Computed values

## Hf2AuIn (P4/mmm, No. 123)
DFT (r2SCAN) results
NN Hf–Au separation: 2.95 Å
nearest-neighbour spacing d(In–In): 3.10 Å

## CaIn6Sn2 (P-3m1, No. 164)
DFT (r2SCAN) results
nearest-neighbour spacing d(In–In): 3.02 Å
NN In–Sn separation: 3.02 Å
NN Ca–In separation: 3.29 Å

## CaPt5Si3 (Cmcm, No. 63)
DFT (r2SCAN) results
NN Pt–Si separation: 2.27 Å
NN Ca–Si separation: 3.33 Å

## Ba2YReO6 (Fm-3m, No. 225)
DFT (r2SCAN) results
NN Re–O separation: 1.97 Å
NN Y–O separation: 2.23 Å
NN Ba–O separation: 2.97 Å

## FeTi2(PO4)3 (R-3c)
r2SCAN+U results
NN P–O separation: 1.52 Å
NN Ti–O separation: 1.92 Å
NN Fe–O separation: 2.18 Å

## Sr2Ag3 (Immm, No. 71)
DFT (r2SCAN) results
nearest-neighbour spacing d(Ag–Ag): 2.88 Å
NN Sr–Ag separation: 3.27 Å

## CaTi2O4 (Pnma, No. 62)
r2SCAN+U results
NN Ti–O separation: 1.96 Å
NN Ca–O separation: 2.37 Å

## C5H7Cl3N2O (P2_1/c, No. 14)
r2SCAN+rVV10 results
NN H–Cl separation: 2.12 Å

## Sc3Zr3MnTe2 (P-62m, No. 189)
DFT (r2SCAN) results
NN Sc–Mn separation: 2.67 Å
NN Sc–Te separation: 2.98 Å
NN Zr–Te separation: 3.02 Å

## Ca5Ga4 (C2/m, No. 12)
DFT (r2SCAN) results
nearest-neighbour spacing d(Ga–Ga): 2.52 Å
NN Ca–Ga separation: 3.14 Å

## RbBrO3 (R3m, No. 160)
DFT (r2SCAN) results
NN Br–O separation: 1.66 Å
NN Rb–O separation: 3.06 Å

## TmPtP (P-6m2, No. 187)
DFT (r2SCAN) results
NN Pt–P separation: 2.35 Å
NN Tm–Pt separation: 3.03 Å

## Mg3NiIn (Pmma, No. 51)
DFT (r2SCAN) results
NN Mg–Ni separation: 2.62 Å
nearest-neighbour spacing d(In–In): 2.99 Å

## NbNi12Al3 (P4/mmm, No. 123)
DFT (r2SCAN) results
NN Ni–Al separation: 2.47 Å
nearest-neighbour spacing d(Ni–Ni): 2.49 Å
NN Nb–Ni separation: 2.52 Å

## BaBiPuO6 (P-31c)
r2SCAN+U results
NN Pu–O separation: 2.01 Å
NN Bi–O separation: 2.34 Å
NN Ba–O separation: 2.72 Å

## CaCoPdSi2 (I-4m2)
DFT (r2SCAN) results
NN Co–Si separation: 2.37 Å
NN Pd–Si separation: 2.37 Å
NN Ca–Si separation: 3.13 Å